First-principles data

triclinic Ga$_{7}$N$_{2}$P$_{2}$As$_{3}$ (P1), neutral P antisite on the N site (site 1 of 2), supercell size: 28 atoms by r²SCAN+SOC → calculated largest energy gap near the Fermi level 0.839 eV, calculated HOMO-LUMO energy gap ΔE$_{HL}$ 0.839 eV